With r²SCAN, we obtain for interstitial S in TaN [P-6m2] (most stable site, S takes a site of N and pushes that atom out, S next to 6 Ta and 4 N, host N displaced off the lattice sites) a minimum S-Ta distance of 2.27 angstrom, a minimum S-N distance of 2.30 angstrom and an off-center displacement of S from the vacancy at the nearest ideal N site of 0.08 angstrom.